Calculated properties

At the rev-vdW-DF2 level, Ti(NH2)Br4/TiN(100) with mixed N/Ti termination shows a net Bader charge on the adsorbate of -1.05 e, a work function change on adsorption (one adsorbate per 1.07 nm²) of 2.05 eV and a highest harmonic wavenumber of the adsorbate of 3432 cm-1. At the rev-vdW-DF2 level, Rh(211) with adsorbed cyclo-CCH(O)CH2CH2CCHCHCH shows a net Bader charge on the adsorbate of -0.84 e, a work function change on adsorption (one adsorbate per 1.07 nm²) of -0.79 eV and a highest harmonic wavenumber of the adsorbate of 3051 cm-1. At the r²SCAN+rVV10 level, SiH3(NEt2) adsorbed on Si(100)-(2×1), with one H on each dimer atom (coverage 0.85 per nm², intact) shows a net Bader charge on the adsorbate of -0.01 e and a vacuum level shift on adsorption of -0.26 eV. According to rev-vdW-DF2, HF adsorbed on Mo(321) precovered with 10.8 F per nm² (1.11 nm² cell) has a net Bader charge on the adsorbate of -0.01 e, a work function change on adsorption of -0.06 eV and a highest harmonic wavenumber of the adsorbate of 3738 cm-1. According to rev-vdW-DF2, H adatom on the Ir(111) surface with an initial Cl areal density of 6.8 nm⁻² (1.03 nm² cell) has a net Bader charge on the adsorbate of -0.07 e, a work function change on adsorption of 0.27 eV and a highest harmonic wavenumber of the adsorbate of 2113 cm-1. At the rev-vdW-DF2 level, Ru(acac)(CO)2 adsorbed on Ru(0001) precovered with 15.7 Si per nm² (1.59 nm² cell, acac: acetylacetonate) (remark: the search may have missed a lower arrangement of the layer) shows a net Bader charge on the adsorbate of -0.95 e, a work function change on adsorption of -0.74 eV and a highest harmonic wavenumber of the adsorbate of 3102 cm-1. According to r²SCAN+rVV10, SiH3(NMe2) adsorbed on α-quartz SiO2(0001) with 9.7 geminal silanols per nm² (coverage 0.70 per nm², intact) has a net Bader charge on the adsorbate of 0.10 e and a vacuum level shift on adsorption of -0.55 eV. According to r²SCAN+rVV10, Sb(NMe2)3 adsorbed on hydroxylated α-Al2O3(0001), with 15.3 bridging OH per nm² (coverage 0.73 per nm², intact) has a net Bader charge on the adsorbate of 0.05 e and a vacuum level shift on adsorption of -0.10 eV. According to r²SCAN+rVV10, BuPO3H2 adsorbed on bare W(110) (coverage 0.67 per nm², intact) (remark: at best metastable, as a reacted form is lower in r2SCAN+rVV10) has a net Bader charge on the adsorbate of -0.14 e and a work function change on adsorption of -0.93 eV. At the rev-vdW-DF2 level, CH3NCH2 adsorbed on Si-terminated tetragonal MoSi2(112) precovered with 1.6 N(CH3)2 per nm² (1.24 nm² cell) shows a net Bader charge on the adsorbate of -1.32 e, a work function change on adsorption of -0.21 eV and a highest harmonic wavenumber of the adsorbate of 2982 cm-1. According to r²SCAN+rVV10, the NO/Ge(100) adsorption system, bare p(2×2) substrate with buckled dimers (coverage 0.78 per nm², intact) has a net Bader charge on the adsorbate of -0.34 e, a vacuum level shift on adsorption of 0.08 eV and a magnitude of the adsorbate's Hirshfeld spin moment of 0.97 μB. At the r²SCAN+rVV10 level, COS adsorbed on the clean RuAl(110) surface (coverage 1.00 per nm², intact) (remark: at best metastable, as a reacted form is lower in r2SCAN+rVV10) shows a net Bader charge on the adsorbate of -1.43 e and a work function change on adsorption of 0.24 eV. According to r²SCAN+rVV10, OsO4 adsorbed on bare Cu(111) (coverage 1.14 per nm², intact) has a net Bader charge on the adsorbate of -1.59 e and a work function change on adsorption of 0.43 eV.